Computed values

InMe3 adsorbed on α-cristobalite SiO2(101) with 2.4 OSiMe3 and 2.4 OH per nm², intact molecule, surface coverage 0.61 nm^-2
functional: r2SCAN+rVV10
remark: distant slab atoms move, so it may depend on the cell's size; one of several forms of this termination
d_min(In_ads-O_surf): 2.42 Å
largest In-C bond length change, adsorbed minus free molecule: 0.020 Å

In(acac)3 adsorbed on α-Al2O3(0001), hydroxylated to 15.3 bridging OH per nm², intact molecule, surface coverage 0.73 nm^-2
functional: r2SCAN+rVV10
d_min(In_ads-O_surf): 2.22 Å
shortest hydrogen bond donated by surface O-H groups, H···O distance: 1.82 Å
largest In-O bond length change, adsorbed minus free molecule: 0.224 Å

trimethyl indium adsorbed on the bare (100) facet of MgO, intact molecule, surface coverage 0.71 nm^-2
functional: r2SCAN+rVV10
d_min(In_ads-O_surf): 2.30 Å
largest In-C bond length change, adsorbed minus free molecule: 0.033 Å

InMe3 adsorbed on TiN(111), with a full layer of O in the places of the next N, coverage 1.08 per nm², intact
functional: r2SCAN+rVV10
remark: an idealized termination; at best metastable, as a reacted form is lower in r2SCAN+rVV10
d_min(In_ads-O_surf): 2.59 Å
largest In-C bond length change, adsorbed minus free molecule: 0.011 Å